Computed values

With DFT (PBEsol), we obtain for Pt substituting for Au in NbAu2 (Cmcm) (1 in 24) an average DOS within approximately ±0.4 eV of the Fermi level of 0.618 states/eV per atom. With r2SCAN meta-GGA, we obtain for the (110) facet of tetragonal IrInO$_{4}$ (iridium indium oxide) (I4$_{1}$md) (4.6 Å slab) a CBM depth below vacuum of 6.31 eV. With DFT (PBEsol), we obtain for the (10$\bar{1}$1) facet of trigonal SrAg$_{2}$Te$_{2}$ (strontium silver telluride) (P$\bar{3}$m1) (10.6 Å slab) a CBM depth below vacuum of 3.24 eV. With DFT-LDA, we obtain for an orthorhombic Ge1 Sc3 Te2(001) slab (Fddd) (12.0 Å slab) an average DOS within approximately ±0.2 eV of the Fermi level of 0.647 states/eV per atom. With DFT (PBEsol), we obtain for an orthorhombic intermetallic NbPtAu(001) slab (Cmcm) (6.9 Å slab) a workfunction of 4.97 eV. With HSE06 hybrid DFT, we obtain for cubic Lu4 N1 O3 (Pm$\bar{3}$m) a computed electronic band gap of 0.00 eV. With MACE-MPA-0 (machine-learned potential), we obtain for tetragonal intermetallic Hf$_{6}$Zn$_{4}$InPb (I4/mmm) an atomic volume of 19.6 Å3/atom. In experiments on As2Te3 (amorphous), the optical gap is 0.87 eV. With MVS, we obtain for beta-As2Te3 (R-3m) a computed electronic band gap of 0.46 eV.